At the DFT-HSE06 level, V_O with 2 added H near the a-Al2O3/a-InGaZn4O7 interface (within non-crystalline Al2O3, 0.1 Å from interface no. 1) (remark: one site in one model; the passivant doesn't stay bonded at the defect) shows a net spin moment (charge state +4) of 0.00 μB. At the r2SCAN + T-matrix and Boltzmann transport level, boron on the magnesium site in MgO (Fm-3m, No. 225) (off-centre B configuration with q = +1, phonon–electron scattering omitted) (remark: this method missed its lab check on dopants that give free carriers; the defect's scattering is probably a little low) shows a lattice thermal conductivity at 300 K (1e17 defects/cm³) of 53.8 W/(m K), a lattice thermal conductivity at 300 K (1e18 defects/cm³) of 53.6 W/(m K), a lattice thermal conductivity at 300 K (1e19 defects/cm³) of 51.7 W/(m K), a lattice thermal conductivity at 300 K (1e20 defects/cm³) of 40.4 W/(m K) and a lattice thermal conductivity at 300 K (1e21 defects/cm³) of 21.1 W/(m K). At the ωB97X-D3(BJ) level, gaseous GaMeBr2⁻ (doublet, anion of: dibromo(methyl)gallium) shows a Hirshfeld charge on the Ga atom of 0.09 e, a Hirshfeld charge on the methyl ligand of -0.28 e, a Hirshfeld charge on each Br atom of -0.41 e, a Hirshfeld spin population on the Ga atom of 0.68, a Hirshfeld spin population on the methyl ligand of 0.14 and a Hirshfeld spin population on each Br atom of 0.09. At the a mean-field microkinetic model on rev-vdW-DF2 (worse than guessing on published processes) level, thermal ALD of RuAl on Al-terminated RuAl(100) from Ru(tmm)(CO)3, then Al(N(CH3)2)3, then H2 (doses: 10 Pa for 2 s then 100 Pa for 10 s then 100 Pa for 10 s, with 5 s purges, tmm: trimethylenemethane) (remark: this model missed its lab check; growth from the precursor alone may be false; the model has no sink for the precursor's carbon, so any that stays limits growth; no growth of RuAl, with solid C favoured; that may be false, as this functional puts deposition too far uphill; the amount may depend on the film's assumed reach; the co-reactant alone keeps depositing its own metal; the cycles swing, perhaps falsely, and their mean is taken) shows a net Al growth per cycle (300 °C) of 0.11 atoms/nm² and a net Ru growth per cycle (300 °C) of 0.0093 atoms/nm². At the r2SCAN+rVV10//rev-vdW-DF2 level, Ti8C5 (R-3m, No. 166) (remark: not checked against measurements) shows a formation energy of -0.88 eV/atom. According to r2SCAN + transition-state theory with r2SCAN vibrations, Ti on Si's site paired with one Si vacancy in TiSi (Pnma) (remark: this method missed its lab check on diffusion in compounds; uses lower magnetic states in which it wasn't relaxed) has a log10 of the defect's own diffusion coefficient in cm²/s at 300 °C (along b) of -16.3. At the BEEF-vdW on rev-vdW-DF2 geometries level, an ordered monolayer of the phosphonic acid C12H27O3P (R-PO(OH)2 → RPO3H* + H*, R = dodecyl, H* on a surface anion) on bare (-111)-oriented monoclinic ZrO2 surface (coverage 2.25 molecules nm⁻², 1 per surface cell) (remark: not checked against measurements; protons moved, so the layer isn't quite the equation's product) shows a reaction energy per molecule (from the uncoated surface and the gas, negative if favourable) of -3.47 eV. According to CCSD(T)//ωB97X-D3(BJ), gaseous Se(vinyl) (name: vinylselenium) (remark: not checked against measurements) has a vertical ionization energy of 8.74 eV, a vertical electron affinity of 2.01 eV, an adiabatic electron affinity of 2.08 eV and an anion vertical detachment energy of 2.09 eV. According to r2SCAN+rVV10, polar o-HfO2 with 18.8% of the cations replaced by Ce (fully relaxed, one Hf26Ce6O64 SQS, lowest unconstrained polarization switching pathway found for 32 f.u.) (remark: not checked against measurements; the saddle is unconfirmed) has a switching barrier of 25.7 meV per formula unit. At the r2SCAN+rVV10 level, one Sn atom on defect-free freestanding single-layer GaSe (relaxed adsorption geometry) (remark: this method missed its lab check) shows a distance from the sheet's mid-plane of 4.97 Å. According to HSE06 ΔSCF on r2SCAN+rVV10 geometries, an O atom (bonded to 2 Ge of the surface) of reacted O2 (split into 2 × O (on Ge)) on clean Ge(100)-p(2×2) with buckled dimers (surface coverage 0.78 nm⁻²) (remark: other products may be lower) has a core-level O 1s binding energy (from the vacuum level of the adsorbate-free surface, calibrated to one measured line) of 534.47 eV. At the LAK level, F at O's lattice site in an m-ZrO2(010) stack between TiN(001) electrodes, excess O 5.5 nm⁻² (mixed Ti/Zr site (1 Ti, 2 Zr), 2.0 Å from the electrode's outermost plane at interface 1, 9.2×10¹³ cm⁻²) (remark: one site in one model; not checked against measurements) shows a formation energy at the electrode's Fermi level (against F2 molecules and O2 molecules) of -0.87 eV. According to rev-vdW-DF2, the reaction Ti(N(CH3)2)2(NH2)(Cp)* + H* → Ti(N(CH3)2)(NH2)(Cp)* + HN(CH3)2* on N/Ti-terminated TiN(100) (remark: this method puts whole depositions too far uphill) has a reaction energy (each species adsorbed separately) of -1.24 eV. According to PBEsol on rescaled r2SCAN geometries, one additional F atom incorporated in an amorphous Ti37Al27C36 matrix (in one cell, at the highest saddle of the easiest endless path, with nearby atoms Al 1.78, Ti 2.06, Al 2.21 Å away, without zero-point energy) (remark: not checked against measurements; the glass itself settled at a site, which makes this unsure; a site's energy may be too low, if the glass itself settled; a most stable site has a host atom moved to another place, and a lower one may have been missed; for H in metallic glasses such barriers are mostly above the measured ones; a learned potential made the glass) has an activation energy of diffusion of 0.84 eV. At the HSE06 ΔSCF on r2SCAN+rVV10 geometries level, a C atom (in C6H18HfN3; bonded to 3 H and C; one of 2 alike) of the adsorbed product of the step N-Hf(NEtMe)3* + NH3 → N-Hf(NH2)(NEtMe)2* + HNEtMe (earlier: Hf(NEtMe)4 binds at N-H and loses NEtMe as HNEtMe) on β-Si3N4(0001) termination carrying 6.0 NH2 + 6.0 NH per nm² (surface coverage 0.67 nm⁻²) (remark: not checked against measurements; the product may have lower forms) shows a core-level C 1s binding-energy shift (relative to C bonded to 3 H and C in gaseous Hf(NEtMe)4) of -1.61 eV. At the LAK on r2SCAN geometries level, an H atom (neighbours Ga at 1.74 Å (which has 4 O), Ga at 1.76 Å (4 O); nearest O at 2.35 and 2.40 Å) at interstitial H (charge -1; as H on metal; nearest metals Ga at 1.7 Å, Ga at 1.8 Å, In at 2.7 Å, Zn at 3.0 Å and Ga at 3.3 Å) in amorphous In-Ga-Zn oxide (In:Ga:Zn = 2:1:2) (remark: such values missed their lab check, which had only other elements; a learned potential made the glass; usually not the lowest form at this charge) shows a quadrupole coupling C_Q of ²H of -0.046 MHz and a field-gradient asymmetry η of 0.85. At the HSE06 + Boltzmann transport with a constant mean free path level, LiRuGa2 (Fm-3m, No. 225) (crystal structure from r2SCAN) (remark: not checked against measurements) shows a transverse orbital magnetoresistance Δρ/ρ (averaged over three axes, with field times mean free path at 100 T nm) of 0.38 %, a transverse orbital magnetoresistance Δρ/ρ (averaged over three axes, with field times mean free path at 1000 T nm) of 15 %, a longitudinal orbital magnetoresistance Δρ/ρ (averaged over three axes, with field times mean free path at 100 T nm) of 0.20 % and a longitudinal orbital magnetoresistance Δρ/ρ (averaged over three axes, with field times mean free path at 1000 T nm) of 7.3 %. According to PBEsol (partly with r2SCAN force constants) + T-matrix and Boltzmann transport, Si on P's site in zinc-blende InP (F-43m) (charge -1, no free-carrier scattering, 1e20 defects/cm³) (remark: the same calculation in r2SCAN missed its lab check on dopants that give free carriers; the change in the bonds probably reaches beyond the atoms calculated) has a lattice thermal conductivity at 300 K (with only the defect's mass change) of 51.0 W/(m K). At the rev-vdW-DF2//r2SCAN+rVV10 level, the etch step (*Cl)(*O)2ZnCl → the surface without it + ZnCl2(g) (ZnCl2 leaving; once the site has reacted with 2 HCl) on bare amorphous InGaZnO4 surface (surface area of 1.16 nm² per cell) (remark: not checked against measurements; one patch of a glass that a learned potential made; other bonds change too; the products lie above the transition state; the saddle covers only part of the step) shows an overall barrier (largest rise from any state to a later one, desorption included) of 1.68 eV. At the DFT-HSE06 level, nitrogen incorporated in place of oxygen in an amorphous In-Ga-O network (In-to-Ga ratio of 2 to 1) (in place of an O atom that had two Ga neighbors at 1.86 and 1.94 Å and one In neighbor at 2.26 Å) (remark: a learned potential made the glass; not checked against measurements, and a related check on crystals missed; one site in one model) shows a reaction energy of filling the O vacancy (negative if favourable) (from ½N2, charge 0 when empty and -1 when filled, Fermi level at the conduction band minimum) of -0.39 eV and a reaction energy of filling the O vacancy (negative if favourable) (from ½N2, charge +2 when empty and -1 when filled, Fermi level at the conduction band minimum) of 1.22 eV. At the PBE0-D3(BJ) on r2SCAN+rVV10 geometries level, one triplet O2 molecule in amorphous SiO2 (OH/Si = 1/6, modeled as Si36O75H6) (remark: not checked against measurements; the glass is a bond-switching model; the search can miss sites where the gas takes an electron or reacts) shows a barrier to permeation (highest point of the easiest path through the glass, relative to the free gas, median over 5 cells) of 0.84 eV and a barrier to diffusion (highest point of the easiest path through the glass, relative to the lowest site, median over 5 cells) of 1.04 eV. According to LAK on r2SCAN geometries, a Zn atom (bonded to 4 O; to 5 O without the defect; 3.48 Å from the defect) at an O vacancy (charge +2; the missing O was bonded to 2 In and 2 Zn; nearest metals In at 1.6 Å, Zn at 2.8 Å, In at 2.8 Å, Zn at 3.2 Å and Zn at 3.2 Å) in amorphous In-Zn oxide (In:Zn = 1:3) (remark: such values missed their lab check; a learned potential made the glass; includes a lasting rearrangement of the glass) has a quadrupole coupling C_Q of ⁶⁷Zn of -15.1 MHz. According to optB88-vdW//rev-vdW-DF2, the reaction TiCpCl2* → TiCl2* + (Cp)* on Si-terminated C49-TiSi2(021) (axes a < c < b) (remark: the same calculation in rev-vdW-DF2 missed its lab check; the surface itself rearranges; a much lower path may exist; DFT didn't follow the whole path) has an activation barrier from the adsorbed reactant of 1.87 eV. According to scalar-relativistic ωB97M-V, the isolated neutral Co–Pt diatomic system (zero of energy at infinitely separated atoms, lowest electronic state obtained) (remark: not checked against measurements) has an interaction energy (0.35 Å apart) of 7505.8 eV, an interaction energy (0.4 Å apart) of 5077.8 eV, an interaction energy (0.45 Å apart) of 3559.2 eV, an interaction energy (0.5 Å apart) of 2561.9 eV, an interaction energy (0.6 Å apart) of 1370.3 eV and an interaction energy (0.7 Å apart) of 744.0 eV.